| Crystal | Symmetry | measured | Theory | Result |
|---|---|---|---|---|
| rhombohedral cadmium hydroxide chloride (Cd(OH)Cl) | R3m | - | r²SCAN+rVV10 | bulk elastic modulus 50 GPa |
| wurtzite-stannite Cu2HgSiS4 | - | - | r²SCAN | atomic volume 19 Å3/atom |
| hexagonal ScRe3N6 | P6_322 | - | r²SCAN | theoretical density 10.12 g/cm^3; energy above the convex hull of competing phases -155 meV/atom; cohesive energy of the solid 6.18 eV/atom |
| orthorhombic Th4TiN5 | Pmmn | - | r²SCAN | computed electronic band gap 0.0 eV |
| (10-17) rhombohedral Zr2Fe3Ni surface | R-3m | - | r²SCAN | vacuum work function 3.7 eV |
| beta-V2N | P-31m | - | r²SCAN | atomic volume 10 Å3/atom |
| orthorhombic Pd3B | Pnma | density 10.925 g/cm³ (X-ray) | r²SCAN | theoretical density 10.78 g/cm^3; energy above the convex hull of competing phases -8 meV/atom; cohesive energy of the solid 4.89 eV/atom; density of states at the Fermi level 0.36 per eV per atom |
| triclinic rhenium ditelluride (ReTe2) | P-1 | - | the study of doping limits (r²SCAN+rVV10, against HSE06's band edges) | n-type pinning energy below the CBM -0.41 eV; p-type pinning energy relative to the VBM -1.06 eV |